## aqueous conversion of [Sn(C3H2O4)2]²⁻ (seesaw, singlet, ligand bound by 4 carboxyl O) to [Sn(C3H2O4)2(H2O)]²⁻ (seesaw, singlet, ligand bound by 3 carboxyl O), balanced by liquid water; ligand, in any protonation state: malonate
ωB97M-V/SMD//B3LYP-D4 with no outer waters results
remark: not checked against measurements
standard Gibbs energy change at 25 °C: 23.8 kJ/mol

## the aqueous conversion of [Y(C3H2O4)(OH)(H2O)4] (pentagonal bipyramidal, singlet, ligand bound by 2 carboxyl O) to [Y(C3H2O4)(OH)(H2O)5] (dodecahedral, singlet, ligand bound by 2 carboxyl O), balanced by liquid water; ligand, in any protonation state: malonate
LC-ωPBE-D3(BJ)/SMD//B3LYP-D4 with no outer waters results
remark: not checked against measurements
standard Gibbs energy change at 25 °C: 20.9 kJ/mol

## aqueous conversion of [Co(C6H5N3)2(H2O)4]²⁺ (octahedral, quartet, ligand bound by 2 ring N, protonated at ring N ×2) to [Co(C6H5N3)2(H2O)3]²⁺ (trigonal bipyramidal, quartet, ligand bound by 2 ring N, protonated at ring N ×2), balanced by liquid water; ligand, in any protonation state: benzotriazole
r2SCAN-D4/SMD//B3LYP-D4 with no outer waters results
remark: not checked against measurements
standard Gibbs energy change at 25 °C: 22.2 kJ/mol

## aqueous conversion of [LaCl2(OH)(H2O)4] (distorted pentagonal bipyramidal, singlet) to [LaCl2(OH)(H2O)6] (tricapped trigonal prismatic, singlet), balanced by liquid water
ωB97M-V/SMD//B3LYP-D4 with no outer waters results
remark: not checked against measurements
standard Gibbs energy change at 25 °C: 12.6 kJ/mol

## aqueous conversion of [Ba(NO3)(H2O)8]⁺ (capped square antiprismatic, singlet, ligand bound by 1 O) to [Ba(NO3)(H2O)6]⁺ (dodecahedral, singlet, ligand bound by 2 O), balanced by liquid water; ligand, in any protonation state: nitrate
r2SCAN-D4/SMD//B3LYP-D4 with no outer waters results
remark: not checked against measurements
standard Gibbs energy change at 25 °C: -5.8 kJ/mol

## aqueous conversion of [ReO3(C2HO4)(H2O)2] (distorted octahedral, singlet, ligand bound by 1 carboxyl O, protonated at carboxyl O) to [ReO2(C2O4)(OH)(H2O)] (octahedral, singlet, ligand bound by 2 carboxyl O), balanced by liquid water; ligand, in any protonation state: oxalate
r2SCAN-D4/SMD//B3LYP-D4 with no outer waters results
remark: not checked against measurements
standard Gibbs energy change at 25 °C: 5.4 kJ/mol

## aqueous conversion of [In(C2HO4)(H2O)5]²⁺ (octahedral, singlet, ligand bound by 1 carboxyl O, protonated at carboxyl O) to [In(C2HO4)(H2O)4]²⁺ (octahedral, singlet, ligand bound by 2 carboxyl O, protonated at carboxyl O), balanced by liquid water; ligand, in any protonation state: oxalate
ωB97M-V/SMD//B3LYP-D4 with no outer waters results
remark: not checked against measurements
standard Gibbs energy change at 25 °C: -0.6 kJ/mol

## aqueous conversion of [InI2(H2O)4]⁺ (distorted octahedral, singlet) to [InI2(H2O)5]⁺ (pentagonal bipyramidal, singlet), balanced by liquid water
LC-ωPBE-D3(BJ)/SMD//B3LYP-D4 with no outer waters results
remark: not checked against measurements
standard Gibbs energy change at 25 °C: 30.4 kJ/mol

## aqueous conversion of [Ca(H2SiO4)(H2O)6] (capped octahedral, singlet, ligand bound by 1 O, protonated at O ×2) to [Ca(H3SiO4)(OH)(H2O)5] (capped trigonal prismatic, singlet, ligand bound by 1 O, protonated at O ×3), balanced by liquid water; ligand, in any protonation state: silicate
ωB97M-V/SMD//B3LYP-D4 with 12 explicit outer waters and a learned potential's vibrations results
remark: not checked against measurements; unsure by about 10 kJ/mol
standard Gibbs energy change at 25 °C: 12.0 kJ/mol

## aqueous conversion of [Fe(C6H6NO6)(H2O)2] (octahedral, sextet, ligand bound by 1 amine N and 3 carboxyl O) to [Fe(C6H6NO6)(H2O)3] (capped octahedral, sextet, ligand bound by 1 amine N and 3 carboxyl O), balanced by liquid water; ligand, in any protonation state: nitrilotriacetate
ωB97M-V/SMD//B3LYP-D4 with 12 explicit outer waters and a learned potential's vibrations results
remark: not checked against measurements; unsure by about 10 kJ/mol
standard Gibbs energy change at 25 °C: 8.0 kJ/mol

## aqueous conversion of [Sn(C2H7O7P2)(H2O)3]⁺ (seesaw, singlet, ligand bound by 1 phosphoryl O, protonated at alcohol O and phosphoryl O ×3) to [Sn(C2H7O7P2)(H2O)2]⁺ (square pyramidal, singlet, ligand bound by 1 alcohol OH and 2 phosphoryl O, protonated at coordinated alcohol O and phosphoryl O ×3), balanced by liquid water; ligand, in any protonation state: 1-hydroxyethane-1,1-diphosphonate
ωB97M-V/SMD//B3LYP-D4 with 12 explicit outer waters and a learned potential's vibrations results
remark: not checked against measurements; unsure by about 10 kJ/mol
standard Gibbs energy change at 25 °C: 15.0 kJ/mol

## the aqueous conversion of [TiF4(OH)(H2O)]²⁻ (octahedral, doublet) to [TiF4(OH)]²⁻ (trigonal bipyramidal, doublet), balanced by liquid water
PBE0-D3(BJ)/SMD//B3LYP-D4 with no outer waters results
remark: not checked against measurements
standard Gibbs energy change at 25 °C: -6.8 kJ/mol

## the aqueous conversion of [Ga(C3H4N2)3(H2O)3]³⁺ (octahedral, singlet, ligand bound by 3 ring N, protonated at ring N ×3) to [Ga(C3H4N2)3(H2O)2]³⁺ (trigonal bipyramidal, singlet, ligand bound by 3 ring N, protonated at ring N ×3), balanced by liquid water; ligand, in any protonation state: imidazole
PBE0-D3(BJ)/SMD//B3LYP-D4 with no outer waters results
remark: not checked against measurements
standard Gibbs energy change at 25 °C: 10.2 kJ/mol

## aqueous conversion of [BaCl(H2O)7]⁺ (dodecahedral, singlet) to [BaCl(H2O)8]⁺ (capped square antiprismatic, singlet), balanced by liquid water
ωB97M-V/SMD//B3LYP-D4 with 12 explicit outer waters and a learned potential's vibrations results
remark: not checked against measurements; unsure by about 10 kJ/mol; a structure keeps a stray imaginary mode
standard Gibbs energy change at 25 °C: 5.0 kJ/mol

## aqueous conversion of [Hf(C2O4)2(OH)2(H2O)]²⁻ (pentagonal bipyramidal, singlet, ligand bound by 4 carboxyl O) to [Hf(C2O4)2(OH)2]²⁻ (octahedral, singlet, ligand bound by 4 carboxyl O), balanced by liquid water; ligand, in any protonation state: oxalate
PBE0-D3(BJ)/SMD//B3LYP-D4 with no outer waters results
remark: not checked against measurements
standard Gibbs energy change at 25 °C: -10.0 kJ/mol

## aqueous conversion of [Sr(C3H3O4)(H2O)6]⁺ (dodecahedral, singlet, ligand bound by 2 carboxyl O, protonated at carboxyl O) to [Sr(C3H3O4)(H2O)5]⁺ (pentagonal bipyramidal, singlet, ligand bound by 2 carboxyl O, protonated at carboxyl O), balanced by liquid water; ligand, in any protonation state: malonate
ωB97M-V/SMD//B3LYP-D4 with no outer waters results
remark: not checked against measurements
standard Gibbs energy change at 25 °C: 6.5 kJ/mol

## aqueous conversion of [Zr(C8H4O4)(OH)2(H2O)3] (capped octahedral, singlet, ligand bound by 2 carboxyl O) to [Zr(C8H4O4)(OH)2(H2O)2] (octahedral, singlet, ligand bound by 2 carboxyl O), balanced by liquid water; ligand, in any protonation state: phthalate
LC-ωPBE-D3(BJ)/SMD//B3LYP-D4 with no outer waters results
remark: not checked against measurements
standard Gibbs energy change at 25 °C: -15.6 kJ/mol

## aqueous conversion of [Mn(C2H5O7P2)(OH)(H2O)3]⁻ (octahedral, quintet, ligand bound by 2 phosphoryl O, protonated at alcohol O and phosphoryl O) to [Mn(C2H6O7P2)(OH)2(H2O)2]⁻ (octahedral, quintet, ligand bound by 2 phosphoryl O, protonated at alcohol O and phosphoryl O ×2), balanced by liquid water; ligand, in any protonation state: 1-hydroxyethane-1,1-diphosphonate
ωB97M-V/SMD//B3LYP-D4 with 12 explicit outer waters and a learned potential's vibrations results
remark: not checked against measurements; unsure by about 10 kJ/mol
standard Gibbs energy change at 25 °C: 22.0 kJ/mol

## aqueous conversion of [Ca(C4H5O6)(H2O)7]⁺ (square antiprismatic, singlet, ligand bound by 1 carboxyl O, protonated at alcohol O ×2 and carboxyl O) to [Ca(C4H5O6)(H2O)6]⁺ (capped trigonal prismatic, singlet, ligand bound by 1 carboxyl O, protonated at alcohol O ×2 and carboxyl O), balanced by liquid water; ligand, in any protonation state: L-tartrate
PBE0-D3(BJ)/SMD//B3LYP-D4 with no outer waters results
remark: not checked against measurements
standard Gibbs energy change at 25 °C: -8.3 kJ/mol

## the aqueous conversion of [Ce(C2H6O7P2)(H2O)7]²⁺ (tricapped trigonal prismatic, singlet, ligand bound by 2 phosphoryl O, protonated at alcohol O and phosphoryl O ×2) to [Ce(C2H6O7P2)(H2O)6]²⁺ (square antiprismatic, singlet, ligand bound by 2 phosphoryl O, protonated at alcohol O and phosphoryl O ×2), balanced by liquid water; ligand, in any protonation state: 1-hydroxyethane-1,1-diphosphonate
ωB97M-V/SMD//B3LYP-D4 with no outer waters results
remark: not checked against measurements
standard Gibbs energy change at 25 °C: -11.8 kJ/mol

## aqueous conversion of [VO(C6H5O2)2(H2O)2]⁺ (distorted octahedral, singlet, ligand bound by 2 phenolic O and 1 phenolic OH, protonated at coordinated phenolic O and phenolic O) to [VO(C6H5O2)(C6H6O2)(OH)(H2O)2]⁺ (octahedral, singlet, ligand bound by 1 phenolic O and 1 phenolic OH, protonated at coordinated phenolic O and phenolic O ×2), balanced by liquid water; ligand, in any protonation state: catecholate
r2SCAN-D4/SMD//B3LYP-D4 with no outer waters results
remark: not checked against measurements
standard Gibbs energy change at 25 °C: 37.3 kJ/mol

## aqueous conversion of [VF4(OH)(H2O)]⁻ (octahedral, doublet) to [VF4(OH)]⁻ (trigonal bipyramidal, doublet), balanced by liquid water
r2SCAN-D4/SMD//B3LYP-D4 with no outer waters results
remark: not checked against measurements
standard Gibbs energy change at 25 °C: 3.5 kJ/mol

## the aqueous conversion of [Ta(HPO4)(H2PO4)(OH)3]⁻ (distorted octahedral, singlet, ligand bound by 3 phosphoryl O, protonated at phosphoryl O ×3) to [Ta(HPO4)(H2PO4)(OH)3(H2O)]⁻ (pentagonal bipyramidal, singlet, ligand bound by 3 phosphoryl O, protonated at phosphoryl O ×3), balanced by liquid water; ligand, in any protonation state: phosphate
LC-ωPBE-D3(BJ)/SMD//B3LYP-D4 with no outer waters results
remark: not checked against measurements
standard Gibbs energy change at 25 °C: 23.8 kJ/mol

## aqueous conversion of [TeO2(H3SiO4)(OH)3]²⁻ (octahedral, singlet, ligand bound by 1 O, protonated at O ×3) to [TeO3(H3SiO4)(OH)]²⁻ (trigonal bipyramidal, singlet, ligand bound by 1 O, protonated at O ×3), balanced by liquid water; ligand, in any protonation state: silicate
r2SCAN-D4/SMD//B3LYP-D4 with no outer waters results
remark: not checked against measurements
standard Gibbs energy change at 25 °C: 14.4 kJ/mol

## aqueous conversion of [Ca(C10H12N2O8)(H2O)2]²⁻ (dodecahedral, singlet, ligand bound by 2 amine N and 4 carboxyl O) to [Ca(C10H12N2O8)(H2O)]²⁻ (pentagonal bipyramidal, singlet, ligand bound by 2 amine N and 4 carboxyl O), balanced by liquid water; ligand, in any protonation state: ethylenediaminetetraacetate
r2SCAN-D4/SMD//B3LYP-D4 with no outer waters results
remark: not checked against measurements
standard Gibbs energy change at 25 °C: 1.4 kJ/mol

## aqueous conversion of [Cd(C2O4)(OH)(H2O)3]⁻ (octahedral, singlet, ligand bound by 2 carboxyl O) to [Cd(C2O4)(OH)(H2O)2]⁻ (square pyramidal, singlet, ligand bound by 2 carboxyl O), balanced by liquid water; ligand, in any protonation state: oxalate
ωB97M-V/SMD//B3LYP-D4 with 12 explicit outer waters and a learned potential's vibrations results
remark: not checked against measurements; unsure by about 10 kJ/mol
standard Gibbs energy change at 25 °C: 17.0 kJ/mol

## aqueous conversion of [ScCl(H2O)5]²⁺ (octahedral, singlet) to [ScCl(H2O)6]²⁺ (pentagonal bipyramidal, singlet), balanced by liquid water
PBE0-D3(BJ)/SMD//B3LYP-D4 with no outer waters results
remark: not checked against measurements
standard Gibbs energy change at 25 °C: 16.1 kJ/mol

## the aqueous conversion of [WF(OH)3(H2O)2] (distorted octahedral, triplet) to [WOF(OH)(H2O)3] (octahedral, singlet), balanced by liquid water
r2SCAN-D4/SMD//B3LYP-D4 with no outer waters results
remark: not checked against measurements
standard Gibbs energy change at 25 °C: 56.9 kJ/mol

## aqueous conversion of [Co(C2H7O7P2)(H2O)4]²⁺ (octahedral, singlet, ligand bound by 2 phosphoryl O, protonated at alcohol O and phosphoryl O ×3) to [Co(C2H7O7P2)(H2O)5]²⁺ (octahedral, quintet, ligand bound by 1 phosphoryl O, protonated at phosphoryl O ×4), balanced by liquid water; ligand, in any protonation state: 1-hydroxyethane-1,1-diphosphonate
ωB97M-V/SMD//B3LYP-D4 with no outer waters results
remark: not checked against measurements
standard Gibbs energy change at 25 °C: 28.3 kJ/mol

## aqueous conversion of [Hf(H2P2O7)(OH)2(H2O)4] (capped trigonal prismatic, singlet, ligand bound by 1 phosphoryl O, protonated at phosphoryl O ×2) to [Hf(H2P2O7)(OH)2(H2O)3] (pentagonal bipyramidal, singlet, ligand bound by 2 phosphoryl O, protonated at phosphoryl O ×2), balanced by liquid water; ligand, in any protonation state: pyrophosphate
PBE0-D3(BJ)/SMD//B3LYP-D4 with no outer waters results
remark: not checked against measurements
standard Gibbs energy change at 25 °C: -5.7 kJ/mol

## aqueous conversion of [WO2(C2HO4)(C2O4)(H2O)]⁻ (distorted octahedral, singlet, ligand bound by 3 carboxyl O, protonated at carboxyl O) to [WO(C2O4)2(OH)]⁻ (octahedral, singlet, ligand bound by 4 carboxyl O), balanced by liquid water; ligand, in any protonation state: oxalate
r2SCAN-D4/SMD//B3LYP-D4 with no outer waters results
remark: not checked against measurements
standard Gibbs energy change at 25 °C: -7.7 kJ/mol

## the aqueous conversion of [Cu(H2P2O7)(H2O)2]⁻ (distorted T-shaped, singlet, ligand bound by 1 phosphoryl O, protonated at phosphoryl O ×2) to [Cu(H2P2O7)(H2O)]⁻ (T-shaped, singlet, ligand bound by 2 phosphoryl O, protonated at phosphoryl O ×2), balanced by liquid water; ligand, in any protonation state: pyrophosphate
PBE0-D3(BJ)/SMD//B3LYP-D4 with no outer waters results
remark: not checked against measurements
standard Gibbs energy change at 25 °C: -5.8 kJ/mol